First-principles data

ωB97M-V//ωB97X-D3(BJ) gives gaseous SiEtF (name: ethylfluorosilicon) a silicon 3p content of the orbital containing the added electron in the relaxed negative ion of 87 %, a fluorine 2p content of the orbital containing the added electron in the relaxed negative ion of 4 %, a residual weight of the relaxed anion's extra-electron orbital after projecting out the occupied free-atom shells of 4 % and an rms radius of the added electron's orbital at the anion equilibrium geometry of 2.3 Å.
harmonic transition-state theory on rev-vdW-DF2 predicts that the elementary step Al(N(CH3)2)2F* → Al(N(CH3)2)2* + F* over the Al–Co-terminated (110) surface of CoAl (remark: this method missed its lab check on barriers) has a log10 of the forward rate coefficient in s⁻¹ at 200 °C of 4.1, a log10 of the forward rate coefficient in s⁻¹ at 300 °C of 5.8, a log10 of the forward rate coefficient in s⁻¹ at 400 °C of 6.9, a log10 of the site-normalized backward rate constant in s⁻¹ at unit coverages, 300 °C of 12.4 and a log10 of the reaction probability per incident gas molecule at 300 °C of 0.0.
rev-vdW-DF2 predicts that MoOI adsorbed on the Mo (111) facet (remark: this method missed its lab check) has an energy of adsorption (negative = exothermic) of -7.36 eV and an E_f (vs. Mo(s), HI(g), H2O(g), H2(g)) of -3.92 eV.
B2GP-PLYP-D3(BJ)//ωB97X-D3(BJ) gives the gas-phase ion-pair formation e⁻ + IrCp(CO)(NCMe) → IrCp(CO)⁻ + MeCN⁺ + e⁻ (NCMe: acetonitrile) (remark: not checked against measurements) a thermochemical onset at 0 K of 12.17 eV.
HSEsol gives a vacancy of In in InGaZnO4 [P2/m] (with its cations ordered, in its lowest form at each charge) (remark: not checked against measurements) a relaxation volume for q = -3, EF at the VBM of 1.4 Å3, a relaxation volume at charge -3, Fermi level at the bottom of the conduction band of -9.5 Å3, a biaxial strain coefficient of the formation energy ((001) plane, tensile strain positive) in charge state -3, Fermi energy at the valence-band maximum of -73 meV/% and a ∂E_form/∂ε for [100] uniaxial loading with free lateral relaxation, tensile strain positive, charge -3, Fermi energy at the VBM of -5 meV/%.
r²SCAN+rVV10 predicts that a surface W atom (bonded to 10 W, and to O of the adsorbate; 0.1 Å above the adsorbate-free surface's top heavy atom; one of 2 alike) beside reacted Si(OEt)4 (split into C6H15O3Si (on W) and C2H5O (on W)) on clean (110) surface of tungsten (coverage 0.88 per nm²) (remark: other products may be lower) has a d_min(W–W) of 2.73 Å, a max. W-W bond distance of 3.22 Å and a W(surface)-O(adsorbate) bond distance of 2.18 Å.
r²SCAN on r²SCAN+rVV10 geometries gives a Pca2_1 HfO2 (101) slab in vacuum (8 cation layers) (polar axis c, with 1 × (O²⁻ added on the positive face and O²⁻ taken off on the negative face) per 36 Å² cell) (remark: not checked against measurements; includes the effect of the field from its faces' net charge) a surface excess energy per unit area relative to the parent crystal, averaged over both sides of 1.986 J/m², a ΔE vs. bulk monoclinic (P21/c) of 625.7 meV per cation and a total-energy difference from the pristine slab per charge pair introduced at the surfaces (negative = stabilizing) of -0.508 eV.
transition-state theory on r²SCAN+rVV10 predicts that the reaction HfCp2Cl2 → Hf(C5H5)2Cl* + Cl* (HfCp2Cl2 = dichlorobis(cyclopentadienyl)hafnium) at a full inhibitor layer of acetic acid (bound by AcOH → C2H3O2* + ½ H2; 7.6 per nm²) on bare ruthenium(0001) (1.57 nm² cell, gas at 10 Pa) (remark: not checked against measurements; a surface atom is drawn up, over an unknown barrier; an inhibitor lifts off the surface, over an unknown barrier; from a constrained structure, not a true saddle; includes a rearrangement of the surface; the inhibitors move aside, over an unknown barrier; with estimated vibrations) has a log10 of the pre-exponential factor for the reaction from the adsorbed state in s⁻¹ at 250 °C of 11.6 and a log10[k(250 °C)/s⁻¹] for the adsorbed precursor state reacting of -29.7.